Calculated properties

formula & symmetry & method & result \\
\hline
tetragonal cadmium indium selenide & I-42m, no. 121 & r²SCAN & net magnetization 0.0 μB per atom \\
tetragonal PbGd2Se4 & I-42d, no. 122 & r²SCAN & max. atomic moment 7.00 μ_B; spontaneous magnetization 0.00 T; FM stabilisation energy against the most favourable competing order -3 meV per magnetic atom \\